compound; symmetry; system; method; cell volume per atom [Å3/atom]
rhombohedral ordered Mg0.2Cd0.2Zn0.6Se; R3m; -; PET-OMat-S+D3(BJ) (machine-learned potential); 24.4
trigonal intermetallic Ta5W; P-3m1; at 8 gigapascals; GGA-PBEsol; 16.7
tetragonal NaAlHfO4 (sodium aluminum hafnium oxide); I-4; -; DFT-LDA; 15.5
cubic intermetallic WMo2Cr; F-43m; -; LAK; 15.2